Computed values

compound  space group  system  method  remark  substitution energy [eV]
orthorhombic ordered AuBr<sub>0.5</sub>I<sub>0.5</sub>  Cmme  zinc substituting for gold (Zn<sub>Au</sub>) (6-fold site), site fraction 1/16  SevenNet-l3i5+D3(BJ) (machine-learned potential)  -  -0.81
monoclinic AgBO<sub>2</sub>  C2/m  silicon substituting for boron (Si<sub>B</sub>), site fraction 1/8  HSE06  doubtful: it includes the strain energy of another functional's geometry  1.35
orthorhombic ordered CdS<sub>0.25</sub>Te<sub>0.75</sub>  Pmm2  bromine substituting for sulfur (Br<sub>S</sub>), site fraction 1/4  PET-OMAD-S (machine-learned potential)  -  0.01
monoclinic TiMo<sub>2</sub>S<sub>6</sub>  Cm  bismuth substituting for molybdenum (Bi<sub>Mo</sub>) (site 2 of 2), site fraction 1/6  rVV10  -  4.05
Ni4AuS8  F-43m  In substituting for Au, 1 in 4  TM  doubtful: it includes the strain energy of another functional's geometry  -0.78
hexagonal Ti<sub>3</sub>GeN<sub>2</sub>  P6<sub>3</sub>/mmc  sulfur substituting for nitrogen (S<sub>N</sub>), site fraction 1/16  PET-OMAD-S (machine-learned potential)  -  2.69
LaPd4Zn8  C2/m  Ga substituting for Zn (14-fold site), 1 in 16  r2SCAN+rVV10  -  -0.30
Hf2PSe2  R-3m  Nb substituting for Hf, 1 in 14  HSE06+D3(BJ)  -  1.34
orthorhombic LaIr<sub>2</sub>SnGe  Cmme  cobalt substituting for iridium (Co<sub>Ir</sub>) (5-fold site), site fraction 1/12  r2SCAN  -  1.04
orthorhombic CrF<sub>5</sub>  Pbcm  tantalum substituting for chromium (Ta<sub>Cr</sub>), site fraction 1/4  r2SCAN+rVV10  doubtful  -6.18
monoclinic LaCrOSe<sub>2</sub>  C2/m  platinum substituting for chromium (Pt<sub>Cr</sub>) (12-fold site), site fraction 1/6  MS-PBEl  doubtful: it includes the strain energy of another functional's geometry  2.94
TiAl3-type Pd<sub>3</sub>In  I4/mmm  gold substituting for indium (Au<sub>In</sub>), site fraction 1/8  PET-MAD-S 1.6 (machine-learned potential)  -  1.68
Ca3Mg2Ag  P4/mmm  Mn substituting for Mg, 1 in 8  HSE06  -  0.59
rhombohedral Fr<sub>3</sub>Cu<sub>3</sub>As<sub>2</sub>  R-3m  sulfur substituting for arsenic (S<sub>As</sub>), site fraction 1/8  PBEsol  doubtful  -0.58
GeSi3  P-4m2  As substituting for Ge (site 1 of 2), 1 in 12  r2SCAN  -  0.50
tetragonal Ba<sub>2</sub>CdH<sub>6</sub>  I4/mmm  indium substituting for cadmium (In<sub>Cd</sub>), site fraction 1/5  PET-OMat-S (machine-learned potential)  -  0.56
tetragonal LiBiF<sub>4</sub>  I4<sub>1</sub>/a  chlorine substituting for fluorine (Cl<sub>F</sub>), site fraction 1/16  SevenNet-0 (machine-learned potential)  -  2.25
tetragonal Mg<sub>4</sub>Au<sub>5</sub>Cu  P4/mmm  lithium substituting for magnesium (Li<sub>Mg</sub>) (8-fold site), site fraction 1/16  r2SCAN+SOC  doubtful: it includes the strain energy of another functional's geometry  0.14
Pt3Si  Pnma  Al substituting for Si, 1 in 8  PBEsol  -  -0.50
monoclinic Pd<sub>3</sub>Te<sub>4</sub>  C2/m  bromine substituting for tellurium (Br<sub>Te</sub>) (4-fold site), site fraction 1/16  HSE06  doubtful: it includes the strain energy of another functional's geometry  0.19
hexagonal YScPt<sub>4</sub>Al<sub>2</sub>  P-6m2  nickel substituting for aluminum (Ni<sub>Al</sub>), site fraction 1/8  AM05  doubtful: it includes the strain energy of another functional's geometry  1.86
trigonal Ba<sub>3</sub>Fe<sub>2</sub>AlO<sub>9</sub>  P-3m1  strontium substituting for barium (Sr<sub>Ba</sub>) (site 2 of 2), site fraction 1/9  HSE06  doubtful: it includes the strain energy of another functional's geometry  -1.00
cubic ZrFeNi<sub>4</sub>  F-43m  platinum substituting for nickel (Pt<sub>Ni</sub>), site fraction 1/16  AM05  doubtful: it includes the strain energy of another functional's geometry  -0.44
orthorhombic Sr<sub>2</sub>Pd<sub>5</sub>Au<sub>5</sub>  Pmmm  sodium substituting for strontium (Na<sub>Sr</sub>) (next to 6 Au and 12 Pd), site fraction 1/4  MACE-MPA-0 (machine-learned potential)  -  1.96
trigonal LaNiIn  P31m  magnesium substituting for indium (Mg<sub>In</sub>), site fraction 1/9  HSE06  -  0.70
cubic perovskite CsSrF<sub>3</sub>  -  chlorine substituting for fluorine (Cl<sub>F</sub>), site fraction 1/21  SevenNet-0 (machine-learned potential)  -  1.86
rock-salt CdO  -  bromine substituting for oxygen (Br<sub>O</sub>), site fraction 1/16  rSCAN  doubtful: it includes the strain energy of another functional's geometry  3.08
PtN2  Pa-3  Ru substituting for Pt, 1 in 8  PBEsol  doubtful  1.02
rock-salt InP  Fm-3m  yttrium substituting for indium (Y<sub>In</sub>), site fraction 1/16  PBEsol  doubtful  -2.66
rhombohedral Sc<sub>2</sub>NO  R-3m  lutetium substituting for scandium (Lu<sub>Sc</sub>), site fraction 1/26  HSE06  -  0.69
cubic HfFeCoGa  F-43m  germanium substituting for gallium (Ge<sub>Ga</sub>), site fraction 1/8  r2SCAN  -  0.31
rhombohedral PtPbBi<sub>6</sub>I<sub>12</sub>  R-3  bromine substituting for iodine (Br<sub>I</sub>) (3-fold site), site fraction 1/24  r2SCAN+rVV10  -  -0.26